r²SCAN, from the elastic constants gives BaAl₁₂O₁₉ (P6₃mc, #186) a polycrystalline longitudinal sound velocity of 9.43 km/s, a polycrystalline shear wave velocity vs of 5.49 km/s and a Debye temperature θD calculated from elastic constants of 857 K.
r²SCAN, from the elastic constants gives ScGaN₂ (Pna2₁, #33) a polycrystalline longitudinal sound velocity of 7.25 km/s, a polycrystalline shear wave velocity vs of 3.59 km/s and a Debye temperature θD calculated from elastic constants of 511 K.
r²SCAN, from the elastic constants predicts that Ta₁₂MoO₃₃ (C2, #5) has a polycrystalline longitudinal sound velocity of 6.35 km/s, a polycrystalline shear wave velocity vs of 3.30 km/s and a Debye temperature θD calculated from elastic constants of 446 K.
r²SCAN+rVV10, from the elastic constants gives CdAlSbTe (Pmn21) a polycrystalline longitudinal sound velocity of 3.87 km/s, a polycrystalline shear wave velocity vs of 2.04 km/s and a Debye temperature θD calculated from elastic constants of 212 K.
r²SCAN, from the elastic constants gives Ga2GeTe (I-42d) a polycrystalline longitudinal sound velocity of 4.29 km/s, a polycrystalline shear wave velocity vs of 2.51 km/s and a Debye temperature θD calculated from elastic constants of 276 K.
r²SCAN, from the elastic constants predicts that Ca2ZnN2 (I4/mmm) has a polycrystalline longitudinal sound velocity of 6.52 km/s, a polycrystalline shear wave velocity vs of 3.68 km/s and a Debye temperature θD calculated from elastic constants of 478 K.